| Crystal | System | Method | Remark | Result |
|---|---|---|---|---|
| amorphous Y2O3 | C on Y's site, mean over sites | DFT-HSE06 | this method missed its lab check; a learned potential made the glass; only 2 of 5 sites gave a value | ε_vert(0→-1) − E_VBM 4.13 eV; vertical defect level below Ec, charge state 0 to -1 1.07 eV |
| amorphous 61.6HfO₂·24.9ZrO₂·8.1Ta₂O₅·5.4SiO₂ | - | r2SCAN+rVV10 | a learned potential made the glass; this method failed its lab check; its conductivities tend to be low | Allen–Feldman (AF) thermal conductivity at T = 300 K 0.849 W/(m K); α(300 K) 0.339 mm²/s |
| amorphous Ta74Hf26 oxide | - | r2SCAN+rVV10 | a learned potential made the glass; this method failed its lab check; its conductivities tend to be low | κAF at 600 K 0.855 W/(m K) |
| amorphous Si8Ge6Se72S14 | - | r2SCAN with HSE06's shift | a learned potential made the glass | index of refraction at 1550 nm 2.352 |